| Compound | System | Method | Remark | Passivation reaction energy (negative if exothermic) exchanging atoms with N2 molecules and O2 molecules (Fermi level at mid-gap of amorphous InGaZnO4) [eV] |
|---|---|---|---|---|
| vacant O site with 2 of the surrounding O atoms replaced by 2 N near the SiO₂/InGaZnO₄ interface (both amorphous, model 2) | z = 2.3 Å into amorphous InGaZnO₄, with z = 0 at interface 1 | HSE | one site in one model; the defect moves or rebonds away from this site; an unsure charge correction; a lower structure may be missing; a nearby site is lower; a lower state of another sort isn't counted; includes a wider rearrangement of the stack; its depth differs with its charge; not checked against measurements | 6.21 |